Simulation summary

crystal	system	method	remark	reaction barrier measured from the adsorbed reactant [eV]
the reaction AlCl2* → AlCl* + Cl* on Rh(111)	-	rev-vdW-DF2	this method missed its lab check	0.17
reaction Ru(cymene)(chd)* → Ru(cyclo[C(C(CH3)2)CHCHC(CH3)CHCH])(chd)* + H* on Ru(0001) precovered with 3.8 NH per nm²	1.59 nm² cell, chd: 1,3-cyclohexadiene, cymene: p-cymene	optB88-vdW//rev-vdW-DF2	the same calculation in rev-vdW-DF2 missed its lab check on clean surfaces' barriers; the barrier may be too high, as the path starts above the reactants' lowest state	0.90
reaction Ni(tmeda)(C2H5)Cl* → Ni(tmeda)(C2H4)Cl* + H* on Al/Ni-terminated NiAl(110)	tmeda: tetramethylethylenediamine	rev-vdW-DF2	this method missed its lab check	1.40
elementary step Cu(CF3C(O)CC(CF3)O)(ads) → Cu(ads) + CF3C(O)CC(CF3)O(ads) on the Cu(111) surface	-	RPBE//rev-vdW-DF2	-	0.17
the reaction HCO* → CH* + O* on Co/Si-terminated CoSi2(110)	-	r2SCAN+rVV10//rev-vdW-DF2	the same calculation in rev-vdW-DF2 missed its lab check	0.47
reaction MoH2(Cp)* → MoH(Cp)* + H* on Si-terminated tetragonal MoSi2(112)	-	r2SCAN+rVV10//rev-vdW-DF2	the same calculation in rev-vdW-DF2 missed its lab check	0.02
dissociation of adsorbed SiCl2OCH(CH3)2 into adsorbed SiClOCH(CH3)2 and adsorbed Cl on the Si-terminated (021) surface of C49-TiSi2 (indexed with a < c < b)	-	r2SCAN+rVV10//rev-vdW-DF2	the same calculation in rev-vdW-DF2 missed its lab check; the barrier may be too low, as DFT didn't follow the whole path	0.49
the reaction CH3* → CH2* + H* on Al/Sc-terminated Al3Sc(111)	-	rev-vdW-DF2	this method missed its lab check	0.99
the reaction Ta(NH3)Br4* → TaBr4* + NH3* on N-terminated ε-TaN(10-11)	-	optB88-vdW//rev-vdW-DF2	the same calculation in rev-vdW-DF2 missed its lab check	1.25
reaction TiCp(NH)* → Ti(NH)* + (Cp)* on N/Ti-terminated TiN(100)	-	r2SCAN+rVV10//rev-vdW-DF2	the same calculation in rev-vdW-DF2 missed its lab check; may include the slab's own magnetism; the top lies below the separated reactants or products	2.09
AlH2I* → AlHI* + H* on Mo(110)	-	rev-vdW-DF2	this method missed its lab check; a bond is so stretched that an adsorbate may be little more than its pieces	0.06
WO2I* → WOI* + O* on W(110)	-	optB88-vdW//rev-vdW-DF2	the same calculation in rev-vdW-DF2 missed its lab check; the saddle has no imaginary mode on a rigid slab	0.35